Computed values

1. wet-chemical oxidation of silicon by an aqueous NH3/H2O2 mixture as modeled at the Si-Si bond of the Si(SiH3)F2-SiH3 cluster, 3 extra waters included explicitly, relative to the preassociated etchant at 1 M, multistep oxidation path: ωB97M-V/SMD//B3LYP-D4 (remark: this method missed its lab check; the change with temperature is unreliable) largest free energy barrier at 80 °C measured from the reactants or any preceding minimum 33.8 kJ/mol, log10 of the reaction rate per bond in 1/s from the Eyring equation at 80 °C with the preassociated etchant complex at 1 M 7.9